Al diffusion along the Σ7 (321)[-111] symmetric tilt grain boundary in bcc Mo; r²SCAN (remark: this method missed its lab check); migration energy of the substitutional aluminum–molybdenum vacancy complex along [-111]: 1.47 eV; migration energy of the substitutional aluminum–molybdenum vacancy complex along [1-45]: 2.13 eV; Em of the Al interstitial/interstitialcy along [-111]: 0.39 eV; Em of the Al interstitial/interstitialcy along [1-45]: 3.14 eV